First-principles data

At the r²SCAN level, orthorhombic CaIrIn4 (Pmma, orthorhombic) shows a ρ_calc of 8.26 g/cm^3, a decomposition energy (negative if stable) of -17 meV per atom, a cohesive energy of 3.60 eV/atom and a D(EF) of 0.21 per eV per atom.
According to r²SCAN, triclinic Lu3NbO7 (P1, triclinic) has a ρ_calc of 8.82 g/cm^3, a decomposition energy (negative if stable) of 24 meV per atom and a cohesive energy of 7.17 eV/atom.
Measurements on AlP (F-43m) find a cohesive energy of 4.26 eV per atom. Measurements on AlP (cubic, F-43m) find a density of 2.4 g/cm³ (300 K). At the r²SCAN level, hexagonal AlP (P6_3cm, hexagonal) shows a ρ_calc of 1.55 g/cm^3, a decomposition energy (negative if stable) of 235 meV per atom and a cohesive energy of 4.01 eV/atom.
Measurements on VO2 (P21/c) find a density of 4.654 g/cm³. According to r²SCAN+U, VO2(M1) has a ρ_calc of 4.66 g/cm^3 and a decomposition energy (negative if stable) of -17 meV per atom.
At the r²SCAN level, orthorhombic Sm3Ru2GaGe2 (Cmcm, orthorhombic) shows a ρ_calc of 8.48 g/cm^3, a decomposition energy (negative if stable) of 76 meV per atom and a D(EF) of 0.61 per eV per atom.
At the r²SCAN+rVV10 level, cubic ordered Cs0.125K0.875Si (P23, cubic) shows a ρ_calc of 2.07 g/cm^3, a decomposition energy (negative if stable) of 5 meV per atom and a cohesive energy of 3.01 eV/atom.
According to r²SCAN+U, trigonal Bi2NiO6 (P321, trigonal) has a ρ_calc of 8.61 g/cm^3, a decomposition energy (negative if stable) of 26 meV per atom and a D(EF) of 0.16 per eV per atom.
At the r²SCAN+rVV10 level, Cd31MoTe24Se8 (Cmm2) shows a ρ_calc of 5.75 g/cm^3, a decomposition energy (negative if stable) of 50 meV per atom and a cohesive energy of 2.53 eV/atom.
At the r²SCAN level, tetragonal CuAl2PN4 (I-42m, tetragonal) shows a ρ_calc of 4.26 g/cm^3, a decomposition energy (negative if stable) of -46 meV per atom and a cohesive energy of 5.21 eV/atom.
At the r²SCAN level, hexagonal LaI (P-6m2, hexagonal) shows a ρ_calc of 6.42 g/cm^3, a decomposition energy (negative if stable) of 35 meV per atom, a cohesive energy of 3.82 eV/atom and a D(EF) of 0.34 per eV per atom.
When NiAs (P63/mmc) is measured, the density is 7.77 g/cm³ (hexagonal, 298 K). According to r²SCAN, niccolite (NiAs) has a ρ_calc of 7.87 g/cm^3, a decomposition energy (negative if stable) of 8 meV per atom, a cohesive energy of 4.05 eV/atom and a D(EF) of 0.46 per eV per atom.
At the r²SCAN+rVV10 level, Li12Ag12Cu10Se3I32 (P3) shows a ρ_calc of 4.90 g/cm^3, a decomposition energy (negative if stable) of 64 meV per atom, a cohesive energy of 2.79 eV/atom and a D(EF) of 0.16 per eV per atom.